With r2SCAN, from the optical spectrum, we obtain for Mg2PdIn2 (P4/mmm) (wavelength: 633, thickness: 10) a plasma frequency of the Drude term of 6.68 eV. Calculations on SrNiCuGe (R3m) (wavelength: 633, thickness: 10) with PBEsol, from the optical spectrum yield a plasma frequency of the Drude term of 4.91 eV.